Calculated properties

Nb4SiC3 (P63/mmc), (10-11) surface plane; r2SCAN; surface energy 2.1 J/m²
CuS2O7 (C2/c); r2SCAN+U+rVV10; volume 12 Å³ per atom
Cu2CdO4 (I41/amd); HSE06; calculated least direct gap 2.71 eV; calculated band gap with spin-orbit coupling 2.41 eV
La3Sb2Te3 (P63/mcm); PBEsol; density 7.04 g/cm³; energy above competing phases 123 meV/atom; states at Fermi level 0.64 per eV per atom
Cr2C (Pnnm), (111) surface plane; r2SCAN; surface energy 2.5 J/m²
HgCdBe3Se5 (P21); r2SCAN+rVV10; volume 21 Å³ per atom
Tl3Ta24S16 (P-1); r2SCAN; formation energy -0.8 eV per atom
CrB-type YCo, (010) surface plane; r2SCAN+rVV10; work function 3.2 eV
ordered CdTe0.8S0.2 (R3m); r2SCAN+rVV10; formation energy -0.5 eV per atom
GaO (P-6m2); DD-r2SCANH with spin-orbit coupling; excess of the least direct gap over the band gap by DD-r2SCANH 0.15 eV
NaGa5S8 (Cmc21); r2SCAN+rVV10; shear modulus 16 GPa; Young's modulus 43 GPa
MgSe (P63/mmc); HSE06; calculated least direct gap 2.92 eV; calculated band gap with spin-orbit coupling 2.89 eV [expt.: MgSe (zincblende, F-43m): band gap 4.0 eV]
Cu3ScS3 (P63/mmc); HSE06; calculated band gap 0.0 eV [expt.: Cu3ScS3 (trigonal, P-3): band gap 1.86 eV (thermal gap from conductivity)]
Yb2PaN3 (C2/m); r2SCAN (remark: the magnetic order is undecided); net magnetic moment 0.0 μB per atom
BiIn2S4 (Imma), neutral Vac_Bi, under bismuth-rich conditions; r2SCAN+rVV10; formation energy -1.4 eV
La47Ni15InN (Cm); r2SCAN (remark: the magnetic order is undecided); largest atomic moment 0.07 μB; magnetisation 0.01 T; size of the spin polarisation at Fermi level 0.00 %